transition-state theory on r2SCAN+rVV10 (no better than guessing on published processes) gives the initial uptake of (2,4-dimethylpentadienyl)(ethylcyclopentadienyl)ruthenium after the inhibitor butanal (100 Pa; a layer with a one-molecule gap in each cell wherever it stays) on bare TiN(100) versus amorphous SiO2 with 4.1 OH per nm² (precursor at 10 Pa) (remark: this method missed its lab check on sticking probabilities; first steps on ideal surfaces, not a film's selectivity; one patch of a glass that a learned potential made; the limits are for a further step that takes 1 s or no time; the slab has a lower form; this approach missed its lab check on selectivity; uptake on SiO2 is rough; uptake on TiN(100) may be too low) a lower bound on log₁₀(r_TiN(100)/r_SiO$_2$) at 150 °C of -54.6 and an upper limit of log10 of the uptake rate on TiN(100) over that on SiO$_2$ at 150 °C of -46.9.